First-principles data

- dissociation of adsorbed SiClCH₂CHCH₂ into adsorbed SiCH₂CHCH₂ and an adsorbed Cl atom on Ni-terminated δ-Ni₂Si(100) (axes b < a < c): r2SCAN+rVV10//rev-vdW-DF2 (remark: not checked against measurements) surface reaction energy ΔE, each adsorbate in its own cell -0.29 eV
- Si(110), with one H on each top Si atom, reaction SnCl4 → SnCl3* + Cl* (opening one of the surface's Si-Si bonds), 1.25 nm² cell: r2SCAN+rVV10 (remark: not checked against measurements) E(adsorbed products) − E(separated reactants) 0.43 eV
- N(CH<sub>3</sub>)<sub>2</sub>* + H<sub>2</sub>O* → HN(CH<sub>3</sub>)<sub>2</sub>* + OH* on Mo(111): optB88-vdW//rev-vdW-DF2 (remark: not checked against measurements) surface reaction energy ΔE, each adsorbate in its own cell -0.52 eV
- the reaction Al(EtCp)(CH3)2* → Al(CH3)2* + (EtCp)* on Al/Ni-terminated NiAl(110): RPBE//rev-vdW-DF2 (remark: this method puts whole depositions too far uphill) surface reaction energy ΔE, each adsorbate in its own cell -0.65 eV
- (2×1) phase of H-covered Ge(001), reaction H* + H* → H2(g) (recombinative desorption) at the two atoms of one dimer (Ge-H and Si-H), surface cell area 2.56 nm²: RPBE//r2SCAN+rVV10 (remark: not checked against measurements; other bonds change too; the surface rearranged as it relaxed) reaction energy including product desorption 1.25 eV, reaction energy with products still adsorbed 1.26 eV, energy cost of desorbing the gaseous product from the surface -0.01 eV
- amorphous SiO2 with 4.1 OH per nm², reaction [C4H9O3P]H* + HfCl4 → [C4H9O3P]HfCl3* + HCl at a full inhibitor layer of butylphosphonic acid (bound by BuPO3H2 + OH* → PC4H10O3* + H2O; 3.4 per nm²), 1.45 nm² cell: HSE06-D3(BJ)//r2SCAN+rVV10 (remark: not checked against measurements; a chelated product may be lower; one patch of a glass that a learned potential made; the slab has a lower form) E(adsorbed products) − E(separated reactants) -1.19 eV
- the reaction CF4* → CF3* + F* on Ir(211): RPBE//rev-vdW-DF2 (remark: not checked against measurements) surface reaction energy ΔE, each adsorbate in its own cell -0.61 eV
- a-Si<sub>3</sub>N<sub>4</sub> with 4.3 NH<sub>2</sub>/nm² and 4.3 NH/nm², reaction Si(nBu)(OH)3 → C4H11O3Si* + H* (by O-H scission, opening one of the surface's Si-N bonds; Si(nBu)(OH)3 = butyltrihydroxysilane), 1.16 nm² surface unit cell: ωB97M-V//r2SCAN+rVV10 (remark: not checked against measurements; its edge-sharing tetrahedra may be unusually reactive; one patch of a glass that a learned potential made; the slab has a lower form) ΔE<sub>rxn</sub> (separated reactants → adsorbed products, surface annealed) -2.06 eV
- the reaction MoO(NH)(OH)Cl2* → MoO(NH)(OH)Cl* + Cl* on Mo/N-terminated β-Mo2N(001): rev-vdW-DF2 (remark: this method puts whole depositions too far uphill) surface reaction energy ΔE, each adsorbate in its own cell -0.91 eV
- (CH₃)₂NNH₂* dissociation into N(CH₃)₂* and NH₂* on N-precovered Rh(111) (6.0 N/nm²), 1.01 nm² surface supercell: optB88-vdW//rev-vdW-DF2 (remark: not checked against measurements; the layer has a lower arrangement that the search missed) surface reaction energy ΔE, each adsorbate in its own cell -0.34 eV
- reaction N2* → 2 N* on N-terminated ε-TaN(10-11): optB88-vdW//rev-vdW-DF2 (remark: not checked against measurements) surface reaction energy ΔE, each adsorbate in its own cell -1.47 eV
- scission of surface-bound RuO(CH<sub>3</sub>)F<sub>3</sub> into surface-bound RuOF<sub>3</sub> and CH<sub>3</sub> on Ru(0001): optB88-vdW//rev-vdW-DF2 (remark: this method puts whole depositions too far uphill) surface reaction energy ΔE, each adsorbate in its own cell -0.46 eV